* 4H-SiC (P63mc) with a substitutional V concentration of 1.3×10²¹/cm³ (2.78% of C lattice sites), dopants neutral and periodically repeated, site with 4 Si nearest neighbours (hexagonal), cell held at the undoped r2SCAN lattice, Wyckoff site symmetry m, SOC off: LAK on r2SCAN geometries (remark: not checked against measurements; another form is close in energy, and other methods may prefer it) computed mean energy of the second-lowest minority-spin V d level in the gap (above the valence band edge) 1.93 eV, computed bottom of the second-lowest minority-spin V d level in the gap (above the valence band edge) 1.86 eV, computed top of the second-lowest minority-spin V d level in the gap (above the valence band edge) 1.99 eV, filling of the second-lowest minority-spin V d level in the gap 100 %, share on V of the second-lowest minority-spin V d level in the gap 59 %